Sn on Ga's site near the interface of amorphous Al2O3 on amorphous InGa3Zn2O8, 0.7 Å into the amorphous InGa3Zn2O8 from interface 1, at a site bonded to 4 O / HSE06 (remark: one site in one model; a metastable level; the glass itself may hold the carrier; includes a wider rearrangement of the stack; not converged with the cell's size; this method missed its lab check; includes rebonding) / vertical charge transition level above the VBM of amorphous InGa₃Zn₂O₈ (charge -1 → 0): 0.79 eV / structural relaxation energy after vertical charging, q = -1 to q = 0: 1.49 eV / ΔQ (0/-1): 21.7 amu^½ Å
In substituting for Hf near the a-HfO₂/a-InGa₃Zn₂O₈ interface, 5.7 Å into the amorphous HfO2 from interface 2, at a site bonded to 7 O / HSE06 (remark: one site in one model; a metastable level; the glass itself may hold the carrier; includes a wider rearrangement of the stack; this method missed its lab check; includes rebonding) / vertical charge transition level above the VBM of amorphous InGa₃Zn₂O₈ (charge 0 → -1): 2.65 eV / structural relaxation energy after vertical charging, q = 0 to q = -1: 2.25 eV / ΔQ (0/-1): 13.3 amu^½ Å